First-principles data

With r²SCAN, we obtain for Ni2TiSi2 (#139) a magnetic moment per atom of 0.1 μ_B/atom.
Calculations on Pb2RhLa (#63) with GGA-PBE yield a magnetic moment per atom of 0.0 μ_B/atom.
Calculations on MnVB2O6 (#148) with r2SCAN+U yield a magnetic moment per atom of 0.0 μ_B/atom.
Calculations on SClF8As (#4) with r2SCAN+D4 yield a magnetic moment per atom of 0.0 μ_B/atom.
With r²SCAN, we obtain for La2RhSiP (P4/nmm) a magnetic moment per atom of 0.0 μ_B/atom.
Calculations on Ca3SiO (Pm-3m) with r2SCAN+rVV10 yield a magnetic moment per atom of 0.0 μ_B/atom.
With r²SCAN, we obtain for Zr4Sb2H (I4/mmm) a magnetic moment per atom of 0.0 μ_B/atom.
Calculations on AlCaLiP2 (#36) with HSE yield a magnetic moment per atom of 0.0 μ_B/atom.
With r2SCAN+U, we obtain for TcCrLiO4 (#36) a magnetic moment per atom of 0.4 μ_B/atom.
With r2SCAN+rVV10, we obtain for ZrNaSe2 (#166) a magnetic moment per atom of 0.0 μ_B/atom.
Calculations on chalcopyrite-type zinc silicon diphosphide with GGA-PBE yield a magnetic moment per atom of 0.0 μ_B/atom.
Calculations on double perovskite IrSm2LiO6 with r²SCAN (remark: 4f moments left out) yield a magnetic moment per atom of 0.0 μ_B/atom.